We ran DFT-PBE on monoclinic cobalt monogermanide and found that its volume is 13.4 Å³/atom.
When a neutral F interstitial in zinc-blende SiGe (F-43m) (32-atom cell, Si-rich) is calculated with SevenNet-l3i5 (machine-learned potential), the defect formation energy is -1.23 eV.
We ran DFT-PBE on the (10-10) surface of TaW2N3 (P-62m) (4.3 Å film) and found that its work function is 4.36 eV.
We ran MS2 on a (110) film of cuprous chloride (CuCl) (film thickness ~9 Å) and found that its calculated band gap is 1.28 eV.
We ran DFT (r2SCAN) on Sb substituting for Te (site 2 of 2) in Cd2Zn3S3Te2 (R3m) (1 in 8) (remark: doubtful: the moment doesn't fit the electron count, so bands are partly filled on this k-mesh) and found that its net spin moment of the cell is 0.556 μB and its largest spin moment on one atom is 0.103 μB.
When a sheet of 2H-WTe2 (P63/mmc) (3 layers) is calculated with DFT-PBE, the ionization energy is 4.61 eV.
When BaSrNF(112̄0) surface (R3m) (5.8-Å-thick slab) is calculated with SevenNet-l3i5 (machine-learned potential), the surface energy is 0.70 J/m2.
When a neutral aluminum monovacancy (next to 2 As and 2 P) in GaAl₃P₃As (Cm) (-1% biaxial strain in the (001) plane of the ordered structure, 32-atom supercell, referenced to the pure elements) is calculated with DFT (LDA) (remark: doubtful: it includes the strain energy of another functional's geometry), the defect formation energy is 4.45 eV.
We ran DFT (LDA) on a (001)-oriented surface of sodium tetrahydroborate (NaBH₄) (P4₂/nmc) (14.5-Å-thick slab) and found that its electron affinity is 0.94 eV.
We ran rev-vdW-DF2 on the (110) surface of diamond cubic Si (Fd-3m) (3.8 Å film, hydrogen-capped) and found that its electron affinity is 3.09 eV.
When C substituting for N (site 4 of 7) in Y3Sc4N7 (R3m) (4.76% C) is calculated with DFT-PBE (remark: doubtful), the net spin moment of the cell is 0.205 μB and the largest spin moment on one atom is 0.043 μB.
We ran HSE03 on a sheet of SnBiSbTe₄ (R3m) (2 layers thick) and found that its calculated band gap is 0.60 eV.